formula & symmetry & system & theory & remark & result \\
\hline
V2FePt3 & Cmmm & (010) surface, 5.7 Å film & r²SCAN & not the ground state & density of states within about 0.2 eV of the Fermi level 0.894 states/eV per atom; spin polarisation near the Fermi level 9.23 %; largest spin moment on one atom 2.971 μB \\
Ca2Pd3Si & R-3m, #166 & substitutional Ge on the Si site, 12.5% Ge-doped & r²SCAN & - & density of states within about 0.4 eV of the Fermi level 0.338 states/eV per atom \\
V2NAs & P63/mmc & (11-20) surface, 7.6 Å film & r2SCAN+rVV10 & - & density of states within about 0.2 eV of the Fermi level 0.682 states/eV per atom \\
BaPd2AsBi & Fmmm & - & PET-OMat-S (machine-learned potential) & - & volume 24.6 Å³/atom \\
NpOI & P4/nmm & sheet, 3 layers & sX-LDA & - & largest spin moment on one atom 3.991 μB \\
VInF3(010) slab & C2/m, #12 & 8.0-Å-thick slab & vdW-DF & doubtful: it includes the strain energy of another functional's geometry & surface energy 0.47 J/m2 \\
protactinium tetrachloride(001) slab & I4_1/amd, #141 & 9.4-Å-thick slab & r²SCAN & doubtful: it includes the strain energy of another functional's geometry & surface energy 0.09 J/m2 \\
Fe2Pt & Fd-3m, #227 & - & PBEsol & - & density of states within about 0.4 eV of the Fermi level 0.872 states/eV per atom; spin polarisation near the Fermi level -3.12 %; largest spin moment on one atom 2.259 μB \\
Y2NiAs2 & P6_3/mmc, #194 & - & HSE06 & - & density of states within about 0.2 eV of the Fermi level 0.190 states/eV per atom \\
ordered Sr2Al1.5Ga1.5 & Amm2, #38 & - & HSE06 & - & formation energy -0.35 eV/atom \\
SbS2 & C2/m & - & HSE06+D3 & - & volume 24.3 Å³/atom \\
Hf2ZrS4Se2 & P3m1 & I substituting for Se (next to 3 Hf), 1 in 8 & vdW-DF-cx & doubtful: it includes the strain energy of another functional's geometry & substitution energy 0.27 eV \\
SrLaCo(100) slab & Cmcm, #63 & 7.8-Å-thick slab & r²SCAN & doubtful & surface energy 0.59 J/m2 \\
Ca4PtAu(101) slab & P4/mmm, #123 & 8.1-Å-thick slab & PBEsol & - & surface energy 0.52 J/m2 \\
Ni6AuAg3Sn2 & P3m1 & - & r²SCAN & - & elastic constant C44 34.05 GPa; Poisson's ratio (Hill average) 0.340; longitudinal speed of sound in a polycrystal 4.375 km/s; transverse speed of sound in a polycrystal 2.155 km/s; elastic Debye temperature 286.8 K \\
SrRu2Ge2 & I4/mmm, #139 & - & HSEsol & - & volume 18.6 Å³/atom \\